Computed values

Calculations on initially bare wurtzite ZnO(10$\bar{1}$0) after O → 2 Br substitution of 4.5 O per nm² (1.34 nm^2 surface supercell) with r²SCAN+rVV10 (remark: a rebuilt layer, which a real surface needn't reach; from a provisional projection) yield an average Br–Zn ICOHP of added Br bonded to 2 Zn of -1.75 eV and a ⟨ICOBI⟩(Br–Zn), added Br, CN_Zn = 2 of 0.28.